{"formula": "Hf5N4", "sg": "R-3m", "xc": "r2SCAN meta-GGA", "elongation of the equilibrium morphology": 1.05, "flatness of the equilibrium crystal habit": 1, "surface area fraction of the dominant form on the equilibrium crystal shape [%]": 58, "average surface energy of the equilibrium crystal shape [J m-2]": 1.689, "5 nm particle formation energy [eV atom⁻¹]": -1.489, "particle sphericity from the Wulff construction": 0.85}
{"formula": "AgCdAlTe3", "sg": "Cm", "xc": "r2SCAN+rVV10", "magnetization M [Bohr magnetons per atom]": 0.00}